When a 4-atom rhodium nucleus on the surface of monolayer MoTe2 (lowest heaped or upright form) is calculated with r²SCAN+rVV10, the closest Rh···Rh contact within the cluster is 2.40 Å, the nearest-neighbor distance to a surface Te atom is 2.48 Å, the cluster charge by Bader (QTAIM) partitioning is -0.80 e, the cluster-projected net spin moment, Hirshfeld scheme is 1.6 μ_B and the cluster–substrate binding energy excluding the relaxation of the detached cluster (positive = bound) is 7.80 eV. We ran r²SCAN+rVV10 on Rh_2/α-cristobalite SiO2(101), Cl coverage 4.9 per nm² (lowest flat-lying form) (remark: the flat form may be barely stable, or a saddle) and found that its closest Rh···Rh contact within the cluster is 2.39 Å, its nearest-neighbor distance to a surface Cl atom is 2.31 Å, its cluster charge by Bader (QTAIM) partitioning is 0.04 e, its cluster-projected net spin moment, Hirshfeld scheme is 2.0 μ_B and its cluster–substrate binding energy excluding the relaxation of the detached cluster (positive = bound) is 1.53 eV. When a cluster of 3 Rh atoms on the bare (0001) surface of α-Al2O3 (lowest flat-lying form) is calculated with r²SCAN+rVV10 (remark: the flat form isn't level), the closest Rh···Rh contact within the cluster is 2.33 Å, the nearest-neighbor distance to a surface O atom is 2.23 Å, the cluster charge by Bader (QTAIM) partitioning is -0.13 e, the cluster-projected net spin moment, Hirshfeld scheme is 4.9 μ_B and the cluster–substrate binding energy excluding the relaxation of the detached cluster (positive = bound) is 3.93 eV. We ran r²SCAN+rVV10 on Rh2 cluster adsorbed on clean GaN(10-10) (lowest flat-lying form) and found that its closest Rh···Rh contact within the cluster is 2.46 Å, its nearest-neighbor distance to a surface N atom is 1.99 Å, its cluster charge by Bader (QTAIM) partitioning is 0.07 e, its cluster-projected net spin moment, Hirshfeld scheme is 0.0 μ_B and its cluster–substrate binding energy excluding the relaxation of the detached cluster (positive = bound) is 5.45 eV. When a 3-atom Rh cluster on bare TiC(100) (lowest flat-lying form) is calculated with r²SCAN+rVV10, the closest Rh···Rh contact within the cluster is 2.58 Å, the nearest-neighbor distance to a surface C atom is 1.85 Å, the cluster charge by Bader (QTAIM) partitioning is -0.76 e, the cluster-projected net spin moment, Hirshfeld scheme is 0.0 μ_B and the cluster–substrate binding energy excluding the relaxation of the detached cluster (positive = bound) is 10.26 eV. We ran PBEsol on Rh_6 cluster on the bare (0001) surface of θ-TaN with Ta as the outermost layer (lowest heaped or upright form) and found that its closest Rh···Rh contact within the cluster is 2.51 Å, its nearest-neighbor distance to a surface Ta atom is 2.50 Å, its cluster charge by Bader (QTAIM) partitioning is -3.36 e, its cluster-projected net spin moment, Hirshfeld scheme is 0.0 μ_B and its cluster–substrate binding energy excluding the relaxation of the detached cluster (positive = bound) is 23.80 eV. We ran r²SCAN+rVV10 on a 2-atom Rh cluster on bare AlN(10-10) (lowest flat-lying form) and found that its closest Rh···Rh contact within the cluster is 2.46 Å, its nearest-neighbor distance to a surface N atom is 2.01 Å, its cluster charge by Bader (QTAIM) partitioning is -0.58 e, its cluster-projected net spin moment, Hirshfeld scheme is 0.0 μ_B and its cluster–substrate binding energy excluding the relaxation of the detached cluster (positive = bound) is 5.52 eV. We ran r²SCAN+rVV10 on 6-atom Rh nucleus on a Pt(111) substrate (lowest heaped or upright form) (remark: includes a change of the slab's own moment) and found that its closest Rh···Rh contact within the cluster is 2.51 Å, its nearest-neighbor distance to a surface Pt atom is 2.55 Å, its cluster charge by Bader (QTAIM) partitioning is 0.85 e, its cluster-projected net spin moment, Hirshfeld scheme is 8.5 μ_B and its cluster–substrate binding energy excluding the relaxation of the detached cluster (positive = bound) is 13.24 eV. We ran r²SCAN+rVV10 on a 2-atom rhodium cluster on oxygen-covered Mo(110) (1/2 monolayer, three-fold hollows, 2×1) (lowest form found, including any reaction with the surface) (remark: may include a change of the surface itself; it reacts with the surface, and a lower structure may well be missing) and found that its closest Rh···Rh contact within the cluster is 2.79 Å, its nearest-neighbor distance to a surface Mo atom is 2.38 Å, its cluster charge by Bader (QTAIM) partitioning is -0.98 e, its cluster-projected net spin moment, Hirshfeld scheme is 0.0 μ_B and its cluster–substrate binding energy excluding the relaxation of the detached cluster (positive = bound) is 7.97 eV. We ran r²SCAN+rVV10 on Rh4 cluster adsorbed on clean TiN(100) (lowest heaped or upright form) and found that its closest Rh···Rh contact within the cluster is 2.48 Å, its nearest-neighbor distance to a surface N atom is 1.94 Å, its cluster charge by Bader (QTAIM) partitioning is -1.33 e, its cluster-projected net spin moment, Hirshfeld scheme is 0.0 μ_B and its cluster–substrate binding energy excluding the relaxation of the detached cluster (positive = bound) is 8.95 eV. We ran r²SCAN+rVV10 on a 4-atom rhodium nucleus on the surface of monolayer MoS2 (lowest flat-lying form) and found that its closest Rh···Rh contact within the cluster is 2.86 Å, its nearest-neighbor distance to a surface S atom is 2.13 Å, its cluster charge by Bader (QTAIM) partitioning is 0.65 e, its cluster-projected net spin moment, Hirshfeld scheme is 3.1 μ_B and its cluster–substrate binding energy excluding the relaxation of the detached cluster (positive = bound) is 8.20 eV. We ran r²SCAN+rVV10 on Rh4 cluster adsorbed on clean TaC(100) (lowest heaped or upright form) and found that its closest Rh···Rh contact within the cluster is 2.49 Å, its nearest-neighbor distance to a surface C atom is 1.90 Å, its cluster charge by Bader (QTAIM) partitioning is -1.24 e, its cluster-projected net spin moment, Hirshfeld scheme is 0.0 μ_B and its cluster–substrate binding energy excluding the relaxation of the detached cluster (positive = bound) is 11.65 eV. We ran r²SCAN+rVV10 on 3-atom Rh nucleus on a W(110) substrate (lowest flat-lying form) and found that its closest Rh···Rh contact within the cluster is 2.80 Å, its nearest-neighbor distance to a surface W atom is 2.43 Å, its cluster charge by Bader (QTAIM) partitioning is -1.87 e, its cluster-projected net spin moment, Hirshfeld scheme is 0.0 μ_B and its cluster–substrate binding energy excluding the relaxation of the detached cluster (positive = bound) is 16.27 eV. When a 6-atom rhodium cluster supported on monolayer PtSe2 in the 1T phase (lowest heaped or upright form) is calculated with r²SCAN+rVV10, the closest Rh···Rh contact within the cluster is 2.47 Å, the nearest-neighbor distance to a surface Se atom is 2.31 Å, the cluster charge by Bader (QTAIM) partitioning is 0.37 e, the cluster-projected net spin moment, Hirshfeld scheme is 1.6 μ_B and the cluster–substrate binding energy excluding the relaxation of the detached cluster (positive = bound) is 7.31 eV.